First-principles data

Task: estimate the r2SCAN meta-GGA result for Zr6NiIr5 [No. 71].
Answer: spectral extent of optical hyperbolicity 0.00 eV and avg. Im ε_inter for λ from 800 to 2500 nm 46

Q: What does r2SCAN meta-GGA give for La2Rh3ZnGa4 [No. 115]?
A: The spectral extent of optical hyperbolicity is 0.00 eV and the avg. Im ε_inter for λ from 800 to 2500 nm is 38.

Q: What does r2SCAN meta-GGA give for Ca3Ag4Si2 [No. 12]?
A: The spectral extent of optical hyperbolicity is 0.00 eV and the avg. Im ε_inter for λ from 800 to 2500 nm is 26.

Q: What does r2SCAN meta-GGA give for BaIn2Sn9 [R-3m]?
A: The spectral extent of optical hyperbolicity is 0.00 eV and the avg. Im ε_inter for λ from 800 to 2500 nm is 73.

Task: estimate the r2SCAN meta-GGA result for SrLa2Mg3 [P4/mmm].
Answer: spectral extent of optical hyperbolicity 0.00 eV and avg. Im ε_inter for λ from 800 to 2500 nm 37

Task: estimate the r2SCAN meta-GGA result for Zn4Ga9Al11 [No. 65].
Answer: spectral extent of optical hyperbolicity 0.00 eV and avg. Im ε_inter for λ from 800 to 2500 nm 117

Task: estimate the r2SCAN+rVV10 result for Ag2BiAsTe4 [No. 10].
Answer: spectral extent of optical hyperbolicity 0.00 eV and avg. Im ε_inter for λ from 800 to 2500 nm 20

Task: estimate the r2SCAN meta-GGA result for Ca2Pd7GaP3 [No. 119].
Answer: spectral extent of optical hyperbolicity 0.24 eV and avg. Im ε_inter for λ from 800 to 2500 nm 31

Q: What does r2SCAN meta-GGA give for YSi3 [No. 63]?
A: The spectral extent of optical hyperbolicity is 0.00 eV and the avg. Im ε_inter for λ from 800 to 2500 nm is 32.

Q: What does r2SCAN meta-GGA give for Ca5Cu3 [No. 140]?
A: The spectral extent of optical hyperbolicity is 0.00 eV and the avg. Im ε_inter for λ from 800 to 2500 nm is 38.

Q: What does r2SCAN meta-GGA give for MgHf4Rh5 [No. 123]?
A: The spectral extent of optical hyperbolicity is 0.00 eV and the avg. Im ε_inter for λ from 800 to 2500 nm is 32.

Q: What does r2SCAN meta-GGA give for La5CoGa2 [Pbam]?
A: The spectral extent of optical hyperbolicity is 0.00 eV and the avg. Im ε_inter for λ from 800 to 2500 nm is 44.

Q: What does r2SCAN meta-GGA give for ZrTi2Nb [P4/mmm]?
A: The spectral extent of optical hyperbolicity is 0.00 eV and the avg. Im ε_inter for λ from 800 to 2500 nm is 48.

Task: estimate the r2SCAN meta-GGA result for BaSr2Pt7B2 [R-3m].
Answer: spectral extent of optical hyperbolicity 0.00 eV and avg. Im ε_inter for λ from 800 to 2500 nm 40

Q: What does r2SCAN meta-GGA give for Cu6ZnSi [No. 187]?
A: The spectral extent of optical hyperbolicity is 0.00 eV and the avg. Im ε_inter for λ from 800 to 2500 nm is 46.

Q: What does r2SCAN meta-GGA give for ScZn4Ga [No. 191]?
A: The spectral extent of optical hyperbolicity is 0.00 eV and the avg. Im ε_inter for λ from 800 to 2500 nm is 34.